First-principles data

* In2Zn2Mg2Sr in R-3m: GGA-PBEsol DOS near EF (about ±0.4 eV) 0.320 states/eV per atom
* palladium in Fm-3m, Nb substitutional, sublattice concentration 1/27: HSE DOS near EF (about ±0.4 eV) 1.094 states/eV per atom